| Crystal | Space group | System | Theory | Remark | ΔE_f [eV per atom] | measured |
|---|---|---|---|---|---|---|
| LiHTaNbO6 | R3 | - | DFT (PBEsol) | - | -2.35 | - |
| Ag2PbPBr | Cmmm | - | PW91 | doubtful: it includes the strain energy of another functional's geometry | 0.05 | - |
| SrBiO2F | - | sheet | DFT (PBEsol) | - | -2.32 | - |
| NiAgCuIn | Pmmm | - | DFT (PBEsol) | - | -0.01 | - |
| YSc7N8 | P4/mmm | - | PET-OMat-S (machine-learned potential) | - | -1.92 | - |
| Co2VSi | Fm-3m | - | PET-OMat-S (machine-learned potential) | - | -0.43 | - |
| aluminate sodalite Ca4Al6O12S | - | - | PW91 | doubtful: it includes the strain energy of another functional's geometry | -3.02 | - |
| LaBiLu2O6 | Pm | - | PW91 | doubtful: it includes the strain energy of another functional's geometry | -2.89 | - |
| Na4CuO3 | Cc | - | DFT (PBEsol) | - | -1.08 | - |
| CdMgSTe | R3m | - | TPSS | - | -0.83 | - |
| IrV2RuO6 | R3 | - | DFT-LDA | doubtful: it includes the strain energy of another functional's geometry | -1.78 | - |
| Zr3Sn3N8 | P-6 | - | DFT (PBE) | - | -0.51 | - |
| Sr3Hf2SnO9 | P4/mmm | - | DFT (r2SCAN) | - | -3.31 | - |
| NiSi | P63/mmc | started as NiAs type | DFT (PBE) | doubtful: it includes the strain energy of another functional's geometry | -0.39 | NiSi (Pnma): formation enthalpy = -20.6 kcal/mol (298 K) |
| SmScNi2Pb | P42/mnm | - | DFT (PBE) | - | -0.43 | - |
| Ba3Mg2Zr3Sb10 | Amm2 | - | PET-MAD-S 1.6 (machine-learned potential) | - | -0.60 | - |
| HfNbFe4 | F-43m | - | SevenNet-0 (machine-learned potential) | - | -0.30 | - |
| Cd2AsCl | R3m | - | PBE+D3(BJ) | - | -0.37 | - |
| Nb2RuPt | P4/mmm | - | r2SCAN+rVV10 | doubtful: it includes the strain energy of another functional's geometry | -0.44 | - |
| Ge3SO6 | P21/m | - | MACE-MPA-0 (machine-learned potential) | doubtful: it includes the strain energy of another functional's geometry | -1.31 | - |
| HfZr3Ti2N6 | Cm | - | RPBE | doubtful: it includes the strain energy of another functional's geometry | -1.74 | - |
| CrSi2 | P6422 | - | DFT (PBE) | - | -0.36 | formation enthalpy = -23.1 kcal/mol (298 K) |
| Sn3SSe2 | Immm | - | DFT-LDA | - | -0.41 | - |
| ThPt2Ge2 | I4/mmm | - | r2SCAN+SOC | doubtful: it includes the strain energy of another functional's geometry | -0.85 | - |